First-principles data

Compound  System  Theory  Remark  Isotropic hyperfine coupling constant of ¹⁰⁷Ag [MHz]  ¹⁰⁷Ag dipolar hyperfine coupling T (A$_{∥}$ = a$_{iso}$ + 2T) [MHz]
wurtzite ZnO  Ag–Sn defect pair (Ag$_{\mathrm{Zn}}$–Sn$_{\mathrm{Zn}}$), charge +2, spin 1/2, about C1 symmetry, nucleus: Ag with 4 O at 2.03 to 2.51 Å, part of the defect and with the most spin  PBEsol on HSE06 geometries  transition-metal guests' couplings missed their lab check; the orbital term is left out, and may be large  9.98  19.5